{"compound": "amorphous InGaZnO4", "system": "In atom (bonded to 6 O; 3.80 Å from the defect) at interstitial H (charge -1; as H on metal; nearest metals In at 1.7 Å, Ga at 2.4 Å, In at 2.6 Å, In at 3.1 Å and In at 3.2 Å)", "method": "r2SCAN", "remark": "such values missed their lab check, which had only other elements; a learned potential made the glass; usually not the lowest form at this charge", "¹¹⁵In NMR quadrupolar coupling parameter C_Q [MHz]": -115, "η (EFG)": 0.16}